## 4H-SiC (P63mc), interstitial Ni, 4H polytype, charge +1, spin 1/2, about Cs symmetry, nucleus: Ni with 4 C at 1.90 to 2.07 Å and 6 Si at 2.22 to 2.37 Å, part of the defect and with the most spin
HSE06 results
remark: transition-metal guests' couplings missed their lab check; much of the isotropic part may be the PAW potential's error; the orbital term is left out, and may be large
smallest-magnitude principal value of the ⁶¹Ni hyperfine tensor: -15.2 MHz
intermediate-magnitude principal value of the ⁶¹Ni hyperfine tensor: -22.4 MHz
largest-magnitude principal value of the ⁶¹Ni hyperfine tensor: 166 MHz
core-polarization contribution to the ⁶¹Ni isotropic hyperfine coupling constant: 58.2 MHz